First-principles data

tetragonal C<sub>2</sub>MoSi (#115), biaxial ε<sub>∥</sub> = +2%, (001) plane by GGA-PBE (remark: doubtful) → E(ε) − E(0) 8.106 meV atom⁻¹
orthorhombic NbW<sub>5</sub> (#65) by GGA-PBE → lowest ω<sub>opt</sub>(Γ) (< 0 if imaginary) 61.93 cm^-1
orthorhombic Fe<sub>3</sub>Ni<sub>3</sub>Si<sub>2</sub> (#47), biaxial ε<sub>∥</sub> = +1%, (100) plane by GGA-PBE → unit cell dimension a 3.395 Å, b-axis length 3.676 Å, lattice parameter c 7.184 Å, density 7.404 g/cc, nearest-neighbor distance averaged over all atoms 2.462 Å, shortest bond length from Fe to its first coordination sphere 2.454 Å
trigonal MoS<sub>4</sub>Se<sub>4</sub>W<sub>3</sub> (#156), biaxial ε<sub>∥</sub> = -1%, (0001) plane by PBE+D3(BJ) → unit cell dimension a 3.180 Å, lattice parameter c 24.96 Å, density 8.292 g/cc, nearest-neighbor distance averaged over all atoms 2.453 Å, shortest bond length from S to its first coordination sphere 2.398 Å, maximum distance from S to its first-shell neighbors 2.414 Å
Li2TeO3 (Cc), -1% biaxial strain in the (100) plane by LDA → average electron effective mass 1.06 m0
monoclinic PtS<sub>4</sub>Zr (#10) by GGA-PBE (remark: doubtful: it includes the strain energy of another functional's geometry) → formation energy -1.01 eV atom⁻¹
trigonal Ge<sub>2</sub>S<sub>3</sub>Sc<sub>2</sub>Se<sub>2</sub> (#156), biaxial ε<sub>∥</sub> = +0.5%, (0001) plane by r²SCAN+rVV10 → calculated bandgap 1.00 eV
orthorhombic CdMnO<sub>2</sub> (#47) by r²SCAN → net spin moment 0.00 μB per atom